Simulation summary

Formula & Symmetry & System & Method & Remark & Result & lab value \\
\hline
rhombohedral InGaO₃ (0001) & R3̄ & 4.7 Å film & PBE & - & ionization energy 5.2 eV & - \\
stishovite (SiO2) & P42/mnm & (100) surface, 4.2 Å film & BKS (force field) & - & surface formation energy 2.9 J m-2 & SiO2 (phase not stated): mean surface energy = 0.287 J/m² (surface free energy in vacuo) \\
tetragonal Ti₃Pt₃Ge₂Si (100) & I4̄m2 & 6.3 Å film & PBE & - & surface formation energy 1.9 J m-2 & - \\
w-BN & P6₃mc & neutral vacancy on the B sublattice (VB), 36-atom cell & PBEsol & doubtful: the moment doesn't fit the electron count, so bands are partly filled on this k-mesh & total spin moment ms of the cell 1.682 μB; maximum atom-resolved spin moment 0.406 μB & - \\
hcp Al & P63/mmc & (11-20) surface, 4.3 Å film & PBE & - & surface formation energy 0.9 J m-2 & Al (Fm-3m): mean surface energy = 0.98 J/m² (solid-vapor surface) \\
cubic SrF₂ (110) & - & 6.0 Å film & HSE06@PBE & - & calculated band gap 7.2 eV & - \\
HfZrN2 & Pmmn & (100) surface, 9.4 Å film & PBE & - & work function 3.7 eV & - \\
orthorhombic AlOCl & Pmmn & 2D sheet, 3 layers & PBE+D3(BJ) & - & cleaving energy 0.2 J m-2 & - \\
InGaSSe & P-6m2 & neutral Se vacancy, 32-atom cell, from the pure elements & r2SCAN+D4 & doubtful: it includes the strain energy of another functional's geometry & ΔEf 2.0 eV & - \\
triclinic CdHg₃Zn₂Te₆ & P1 & neutral antisite Hg on the Zn sublattice (HgZn) (site 2 of 2), 24-atom cell, from the pure elements & PBEsol & - & ΔEf 0.5 eV & - \\
VNbO4 & Pmn21 & - & SevenNet-l3i5 (machine-learned potential) & - & volume per atom 12 Å³ per atom & - \\
triclinic Pb₅SnS₄Se₂ & P1̄ & neutral vacancy on the S sublattice (VS) (next to 4 Pb and 2 Sn), 24-atom cell, from the pure elements & SCAN & doubtful: it includes the strain energy of another functional's geometry & ΔEf 2.0 eV & - \\
monoclinic HfO₂ (001) & - & 5.2 Å film & MS2 & doubtful: the cells may differ in a second way, such as a distortion that only some of them made, so their differences needn't come from the stated change & ionization energy 7.3 eV & - \\
hexagonal TaMo₃S₈ & P6̄m2 & - & GFN1-xTB (tight binding) & doubtful: it relaxed to a cell whose proportions differ from the given one's by over 8% & elastic modulus C33 86.87 GPa; elastic modulus C44 6.47 GPa; Voigt-Reuss-Hill Poisson ratio ν_VRH 0.313 & - \\
monoclinic SnGe₂O₆ (001) & C2/c & 10.6 Å film & PBEsol & - & calculated band gap 1.2 eV & - \\
rhombohedral SnCdSSe & R3m & 2D sheet, 1 layer & rVV10 & - & calculated band gap 1.0 eV & - \\